DFT results

Crystal	Symmetry	System	Functional	Remark	Ionization energy [eV]
orthorhombic cadmium mercury sulfide CdHg2S3(100) surface	Cmc21	6.2 Å film	HISS+SOC	-	6.83
GdVO3	Pnma	(100) surface, 8.4 Å film	r²SCAN	not the ground state	3.32
tetragonal cesium sodium telluride CsNaTe(100) surface	P4/nmm	7.9 Å film	r²SCAN	-	3.93
CsBi2F7	-	(100) film, about 7 Å thick (on the ordered crystal's own axes)	r²SCAN	-	6.72